DFT results

crystal, space group, system, theory, remark, result
m-HfO2(-111) fluorinated to 18.3 F per nm², -, "reaction Hf(NH2)2* + 2 F* → Hf vacancy + HfF2(NH2)2(g) at a top Hf atom (originally bonded to 6 F; already out on the surface, 6.3 Å from its lattice site), 1.31 nm² supercell with the surface rebuilt", rev-vdW-DF2//r2SCAN+rVV10, "not checked against measurements; the surface has many rebuilt forms, and lower ones may exist; the surface is metastable, as it has a lower form", desorption energy of the etching product 2.55 eV
scandium trialuminide, Pm-3m, "L12 structure, tension along [111] at a constant pressure of 8 GPa, other stresses relaxed, stress and strain taken relative to the hydrostatic state", r2SCAN meta-GGA, -, strain enthalpy at 30% tensile strain 543.9 meV/atom; strain enthalpy at 32.5% tensile strain 601.7 meV/atom; strain enthalpy at 35% tensile strain 658.8 meV/atom
"GaMe3 adsorbed on fluorinated wurtzite ZnO(0001), with 5.6 bridging F per nm²", -, molecularly adsorbed at 0.92 per nm², ωB97M-V//r2SCAN+rVV10, not checked against measurements; the slab has an unscreened polarization field, ΔE_ads (negative means binding) -1.29 eV
transition state for the gas-phase protolysis reaction SiHCl2OCH3 + CH3OH → SiCl2(OCH3)2 + H2, -, on the singlet surface, ωB97X-D3(BJ), -, unsigned imaginary frequency νi 1312 1/cm; r(Si–H) for the extra bond linking the two reactants 1.85 Å; Si-H Mayer bond order (extra bond between the reactants) 0.19; total Hirshfeld charge of the reactant 1 fragment -0.15 e
Si–O scission in Si(OH)3-OH by HF2⁻(aq), -, "6 extra explicit H2O, [etchant] = 1 M, associative pathway", PBE0-D3(BJ)/SMD//B3LYP-D4, "this method missed its lab check; in ωB97M-V/SMD it lies below a neighboring minimum, so is no barrier from that side", "G_rel of the 2nd TS (H transfer, 25 °C, reference: reactants at infinite separation) 34.0 kJ mol⁻¹"
niobium disilicide, P6222, Mn_i migration, r2SCAN meta-GGA, -, manganese Bader net charge in the minimum-energy state -1.02 e; magnetic moment of the manganese atom in the minimum-energy configuration 0.84 μ_B; relaxation volume in the lowest-energy state 14.6 Å³; nearest manganese-silicon separation in the lowest-energy state 2.14 Å; nearest manganese-niobium separation in the lowest-energy state 2.67 Å
diamond (carbon), -, "N interstitial, total magnetic moment 0 μB for q = +1 and 1 μB for q = 0", r2SCAN meta-GGA, -, ΔQ in the one-dimensional configuration coordinate diagram (+1/0) 0.42 amu^½ Å; maximum atomic displacement between charge states +1 and 0 0.04 Å
Ga7AlAs8, F-43m, "Ge substituting for As, ordered alloy, 16e site, CN = 4 (Ga), mean bond 2.46 Å", HSE06 hybrid DFT, not checked against measurements, maximum stable charge state 0.00 e; lowest stable defect charge state -1 e